Simulation summary

compound & space group & case & theory & result \\
\hline
monoclinic RbGaSn$_{2}$O$_{6}$ & C2/m & - & an optimally tuned hybrid (PBE-based) & tuned fraction of short-range exact exchange 25.7 %; spread of the WF selected for tuning 0.88 Å² \\
orthorhombic Ti$_{3}$Sn & Cmcm & - & r2SCAN & maximum local magnetic moment 0.76 μB; magnetization 0.00 T; magnitude of the spin polarisation of the Fermi-level density of states 0.0 %; energy of the lowest non-ferromagnetic order relative to the ferromagnetic state -11 meV per magnetic atom \\
CaTi2N3 & P-3m1 & - & r2SCAN & r2SCAN resistivity of a square wire of width 8 nm at 300 K 71.4 μΩ-cm \\
MgZnO2 & R-3m & - & HSE06 & volume 9.5 A^3/atom \\
cubic ReSeS & F$\bar{4}$3m & - & r2SCAN+rVV10 & hole effective mass in the heaviest direction 0.61 m_e; splitting between the top two valence bands at the VBM 0.00 eV; minimum interband spacing to the next-higher band over near-edge electron states 0.43 eV; minimum VB1–VB2 splitting over states near the VBM 0.00 eV \\
rhombohedral Rb$_{3}$TeO$_{3}$F$_{3}$ & R3 & - & r2SCAN & maximum thickness-mode coupling k_t² for longitudinal bulk acoustic waves 5.2 %; piezoelectric charge coefficient d$_{33}$ along the direction of its maximum 15.2 pC/N; highest longitudinal piezoelectric stress constant 0.39 C/m²; maximum e$_{31}$,f 0.36 C/m²; maximum longitudinal piezoelectric voltage coefficient 209.1 mV m/N; hydrostatic piezoelectric charge coefficient 6.0 pC/N \\
trigonal LuAgTe$_{2}$ & P3m1 & temperature: 300, bands: hse06, carriers: electrons, doping: 19 & derived from HSE06 and from r2SCAN's bands fitted to HSE06's (with spin-orbit coupling) & computed E$_{g}$^SOC 1.46 eV \\
orthorhombic SrBiI & Imm2 & - & r2SCAN+rVV10 & formation energy -1.37 eV/atom \\
rhombohedral CuGaF$_{6}$ & R$\bar{3}$ & - & r2SCAN & formation energy -2.26 eV/atom \\
orthorhombic LiBH$_{4}$ & Cmc2$_{1}$ & - & PBEsol & volume 8.2 A^3/atom \\
rhombohedral Ca$_{3}$Au$_{5}$P$_{4}$ & R$\bar{3}$m & - & r2SCAN+rVV10 & formation energy -0.75 eV/atom \\
SrInGa & Pnma & - & r2SCAN & magnetization M 0.00 μ_B/atom \\